DFT results

* BaGa₂GeS₆ [P1]: DFT (r2SCAN) ratio of bulk to shear moduli (K/G) 1.93, longitudinal sound velocity 3.97 km s⁻¹, transverse acoustic velocity 2.20 km s⁻¹, average elastic wave velocity vm 2.45 km s⁻¹, ΘD 254 K, minimal lattice thermal conductivity (k_min) 0.56 W/m-K
* CaIr [P6₃/mmc]: DFT (r2SCAN) (remark: metallic, and in good metals electrons carry most of the heat) ratio of bulk to shear moduli (K/G) 2.22, longitudinal sound velocity 4.13 km s⁻¹, transverse acoustic velocity 2.19 km s⁻¹, average elastic wave velocity vm 2.45 km s⁻¹, ΘD 252 K, minimal lattice thermal conductivity (k_min) 0.57 W/m-K
* CaGeP [P4/nmm]: DFT (r2SCAN) (remark: metallic, and in good metals electrons carry most of the heat) ratio of bulk to shear moduli (K/G) 2.09, longitudinal sound velocity 4.99 km s⁻¹, transverse acoustic velocity 2.70 km s⁻¹, average elastic wave velocity vm 3.01 km s⁻¹, ΘD 316 K, minimal lattice thermal conductivity (k_min) 0.72 W/m-K
* Ba₂In₅Ge₃ [P4̄m2]: DFT (r2SCAN) (remark: metallic, and in good metals electrons carry most of the heat) ratio of bulk to shear moduli (K/G) 2.66, longitudinal sound velocity 3.25 km s⁻¹, transverse acoustic velocity 1.63 km s⁻¹, average elastic wave velocity vm 1.83 km s⁻¹, ΘD 179 K, minimal lattice thermal conductivity (k_min) 0.39 W/m-K
* La₂TiRh₄P₃ [P4̄m2]: DFT (r2SCAN) (remark: metallic, and in good metals electrons carry most of the heat) ratio of bulk to shear moduli (K/G) 2.67, longitudinal sound velocity 5.43 km s⁻¹, transverse acoustic velocity 2.71 km s⁻¹, average elastic wave velocity vm 3.05 km s⁻¹, ΘD 351 K, minimal lattice thermal conductivity (k_min) 0.90 W/m-K
* β-MgSO₄: DFT (r2SCAN) ratio of bulk to shear moduli (K/G) 1.55, longitudinal sound velocity 6.98 km s⁻¹, transverse acoustic velocity 4.11 km s⁻¹, average elastic wave velocity vm 4.56 km s⁻¹, ΘD 603 K, minimal lattice thermal conductivity (k_min) 1.7 W/m-K
* MgTiPt₂Bi₂ [I4̄2d]: DFT (r2SCAN) (remark: metallic, and in good metals electrons carry most of the heat) ratio of bulk to shear moduli (K/G) 2.63, longitudinal sound velocity 3.84 km s⁻¹, transverse acoustic velocity 1.93 km s⁻¹, average elastic wave velocity vm 2.16 km s⁻¹, ΘD 231 K, minimal lattice thermal conductivity (k_min) 0.55 W/m-K
* ScZrV₂O₆ [P1]: r2SCAN+U ratio of bulk to shear moduli (K/G) 2.35, longitudinal sound velocity 7.71 km s⁻¹, transverse acoustic velocity 4.02 km s⁻¹, average elastic wave velocity vm 4.50 km s⁻¹, ΘD 596 K, minimal lattice thermal conductivity (k_min) 1.7 W/m-K